Within scalar-relativistic CCSD(T), an isolated neutral Xe–Au atom pair (lowest electronic state found, relative to the separated-atom limit) (remark: not checked against measurements) is found to have an interaction energy (0.45 Å apart) of 6315.9 eV, an interaction energy (0.5 Å apart) of 4582.1 eV, an interaction energy (0.6 Å apart) of 2575.5 eV, an interaction energy (0.7 Å apart) of 1497.0 eV, an interaction energy (1 Å apart) of 362.2 eV and an interaction energy (1.1 Å apart) of 231.2 eV. an isolated neutral Co–Br atom pair (lowest electronic state found, relative to the separated-atom limit) was studied in scalar-relativistic PBE0 (remark: not checked against measurements), where its interaction energy (0.6 Å apart) equals 843.9 eV, its interaction energy (0.7 Å apart) equals 490.9 eV, its interaction energy (0.8 Å apart) equals 289.7 eV, its interaction energy (0.9 Å apart) equals 169.7 eV, its interaction energy (1 Å apart) equals 102.5 eV and its interaction energy (1.1 Å apart) equals 62.97 eV. an isolated neutral H–Rb atom pair (lowest electronic state found, relative to the separated-atom limit) was studied in scalar-relativistic MP2 (remark: not checked against measurements), where its interaction energy (0.6 Å apart) equals 62.79 eV, its interaction energy (0.8 Å apart) equals 25.90 eV, its interaction energy (0.9 Å apart) equals 17.54 eV, its interaction energy (1 Å apart) equals 12.34 eV, its interaction energy (1.1 Å apart) equals 8.548 eV and its interaction energy (1.2 Å apart) equals 5.923 eV. Within scalar-relativistic LDA, an isolated neutral He–N atom pair (lowest electronic state found, relative to the separated-atom limit) (remark: not checked against measurements) is found to have an interaction energy (2 Å apart) of 0.133 eV, an interaction energy (2.2 Å apart) of 0.034 eV, an interaction energy (2.4 Å apart) of -0.003 eV and an interaction energy (2.6 Å apart) of -0.015 eV. Within scalar-relativistic MP2, an isolated pair of neutral Be and Re atoms (lowest electronic state found, relative to the separate atoms) (remark: not checked against measurements; lacks spin-orbit coupling, which matters here) is found to have an interaction energy (1.3 Å apart) of 9.495 eV, an interaction energy (1.4 Å apart) of 6.071 eV, an interaction energy (1.5 Å apart) of 3.842 eV, an interaction energy (1.6 Å apart) of 2.437 eV, an interaction energy (1.8 Å apart) of 0.887 eV and an interaction energy (2 Å apart) of -0.012 eV. Within scalar-relativistic LDA, an isolated neutral C–Ar atom pair (lowest electronic state found, relative to the separated-atom limit) (remark: not checked against measurements) is found to have an interaction energy (0.35 Å apart) of 760.8 eV, an interaction energy (0.4 Å apart) of 545.0 eV, an interaction energy (0.45 Å apart) of 404.4 eV, an interaction energy (0.5 Å apart) of 310.1 eV, an interaction energy (0.6 Å apart) of 195.2 eV and an interaction energy (0.7 Å apart) of 120.7 eV. Within scalar-relativistic PBE0, an isolated neutral Be–W atom pair (lowest electronic state found, relative to the separated-atom limit) (remark: not checked against measurements; lacks spin-orbit coupling, which matters here) is found to have an interaction energy (2.2 Å apart) of -1.321 eV. Within scalar-relativistic MP2, an isolated neutral K–Rh atom pair (lowest electronic state found, relative to the separated-atom limit) (remark: not checked against measurements) is found to have an interaction energy (0.35 Å apart) of 4110.5 eV, an interaction energy (0.4 Å apart) of 2855.9 eV, an interaction energy (0.45 Å apart) of 2052.5 eV, an interaction energy (0.5 Å apart) of 1514.8 eV, an interaction energy (0.6 Å apart) of 875.4 eV and an interaction energy (0.7 Å apart) of 522.2 eV.